Simulation summary

crystal; space group; case; functional; result
Sn3PtS5Se3; Pm; Cl substituting for S (site 1 of 5), 1 in 10; r²SCAN+D3(BJ)-ATM; substitution energy -0.2 eV
CaAg2SnGe; Cmcm; -; DFT (r2SCAN); mean distance from Sn to its 5 nearest neighbours 2.739 Å